DFT results

HISS run on Cu2AlTeSe2 in Cm, P substituting for Te, 1 in 6 finished: DOS within ~0.4 eV of E_F = 0.457 states/eV per atom
r2SCAN+D3(BJ) run on TaNb5As3P3 in Imm2, orthorhombic, neutral vacancy on the niobium sublattice (V_Nb) (site 2 of 5), 48-atom supercell finished: DOS within ~0.4 eV of E_F = 0.352 states/eV per atom
DFT (r2SCAN) run on L12 TiPt3 in Pm-3m, Cu substituting for Ti, 1 in 8 (remark: doubtful) finished: DOS within ~0.4 eV of E_F = 0.441 states/eV per atom
DFT-PBEsol run on W3VS4Te4 in P3m1, trigonal, selenium-on-tellurium substitution (Se_Te) (site 2 of 4), on 1 of 16 sublattice sites finished: DOS within ~0.4 eV of E_F = 0.221 states/eV per atom, DOS spin polarization near E_F = -20.36 %, M_tot per cell = 3.641 Bohr magnetons, maximum spin magnetic moment on a single atom = 1.032 Bohr magnetons
DFT (LDA) run on antiperovskite Ni3InN finished: DOS within ~0.4 eV of E_F = 0.474 states/eV per atom
r2SCAN-L run on FePd2S2 in Ibam, orthorhombic finished: DOS within ~0.4 eV of E_F = 0.550 states/eV per atom
HISS run on Ti2In3 in P4/m, tetragonal finished: DOS within ~0.4 eV of E_F = 0.389 states/eV per atom
hybrid DFT (HSE06) run on Mo2GaC MAX phase in P63/mmc, Se substituting for C, 1 in 8 finished: DOS within ~0.4 eV of E_F = 0.371 states/eV per atom
hybrid DFT (HSE06) run on In6Ga in C2/m, neutral In-on-Ga antisite, 28-atom cell finished: DOS within ~0.4 eV of E_F = 0.407 states/eV per atom
DFT (r2SCAN) run on Sc5Si2Te in Fmmm, orthorhombic finished: DOS within ~0.4 eV of E_F = 1.133 states/eV per atom
hybrid DFT (HSE06) run on LuPd2Si in Pnma, orthorhombic, bismuth-on-silicon substitution (Bi_Si), on 1 of 8 sublattice sites finished: DOS within ~0.4 eV of E_F = 0.284 states/eV per atom
DFT (r2SCAN) run on SrTaIr in P4/nmm, tetragonal finished: DOS within ~0.4 eV of E_F = 0.724 states/eV per atom
DFT (r2SCAN) run on Ca2HfPt7P3 in I-4m2, tetragonal, neutral phosphorus antisite on the platinum site (P_Pt) (site 1 of 4), 26-atom supercell finished: DOS within ~0.4 eV of E_F = 0.401 states/eV per atom
hybrid DFT (HSE06) run on MnSn2SbO8 in Cmmm, orthorhombic, gallium-on-tin substitution (Ga_Sn), on 1 of 4 sublattice sites finished: DOS within ~0.4 eV of E_F = 0.000 states/eV per atom, M_tot per cell = 7 Bohr magnetons, maximum spin magnetic moment on a single atom = 3.504 Bohr magnetons
DFT (LDA) run on BaSrIrBiO6 in P1, triclinic finished: DOS within ~0.4 eV of E_F = 0.533 states/eV per atom, DOS spin polarization near E_F = -18.20 %, maximum spin magnetic moment on a single atom = 0.695 Bohr magnetons
r2SCAN+rVV10 run on NiAs-type AlAs in P63/mmc, hexagonal finished: DOS within ~0.4 eV of E_F = 0.179 states/eV per atom
DFT-PBEsol run on moncheite (PtTe2), tantalum-on-platinum substitution (Ta_Pt), on 1 of 9 sublattice sites finished: DOS within ~0.4 eV of E_F = 0.443 states/eV per atom
r2SCAN+rVV10 run on TaNbRh6Co6Al2 in Imm2, orthorhombic finished: DOS within ~0.4 eV of E_F = 0.952 states/eV per atom, energy of mixing ΔE_mix (reference states: TaRh3Co3Al and NbRh3Co3Al, both in space group Amm2) = 0.066 meV/atom
BEEF-vdW run on BaCu4As2 in R-3m finished: DOS within ~0.4 eV of E_F = 0.266 states/eV per atom
DFT (r2SCAN) run on HfZrNbN2 in R3m, rhombohedral, boron-on-nitrogen substitution (B_N) (next to 3 Hf and 3 Zr), dopant: B, 25% finished: DOS within ~0.4 eV of E_F = 0.435 states/eV per atom
HSEsol run on B2 PdCu in Pm-3m, cubic, magnesium-on-palladium substitution (Mg_Pd), dopant: Mg, 25% finished: DOS within ~0.4 eV of E_F = 0.225 states/eV per atom
MS2 run on Ge2SiC in R3m, rhombohedral finished: DOS within ~0.4 eV of E_F = 0.096 states/eV per atom
rVV10 run on CoPt3Ni4 in P4/mmm finished: DOS within ~0.4 eV of E_F = 1.434 states/eV per atom, DOS spin polarization near E_F = -43.26 %, maximum spin magnetic moment on a single atom = 1.804 Bohr magnetons
SOGGA run on merenskyite (PdTe2) finished: DOS within ~0.4 eV of E_F = 0.464 states/eV per atom